Task: estimate the HSE06 hybrid DFT result for a Si–Zn defect pair (Si_Ga–Zn_Ga) in monoclinic indium gallium zinc oxide (#10) (Ga and Zn ordered in rows, charge +1, spin 1/2, about C1 symmetry, nucleus: In with 6 O at 2.16 to 2.23 Å, 4.63 Å from the atom with the most spin) (remark: the isotropic part lacks core polarization).
Answer: A(¹¹⁵In) principal value (smallest in magnitude) -15.9 MHz, indium-115 hyperfine tensor eigenvalue with the second-largest absolute value -17.1 MHz and largest-magnitude principal component of the indium-115 hyperfine interaction -17.2 MHz

Task: estimate the HSE06 hybrid DFT result for a vacancy of In next to a vacancy of O in bixbyite In2O3 (Ia-3) (charge 0, spin 1/2, on the In site with 6 O at a mean 2.19 Å, about C1 symmetry, nucleus: In with 6 O at 2.05 to 2.28 Å, 2.28 Å from the atom with the most spin) (remark: this charge is never the stable one; the isotropic part lacks core polarization).
Answer: A(¹¹⁵In) principal value (smallest in magnitude) -51.3 MHz, indium-115 hyperfine tensor eigenvalue with the second-largest absolute value -52.5 MHz and largest-magnitude principal component of the indium-115 hyperfine interaction -58.2 MHz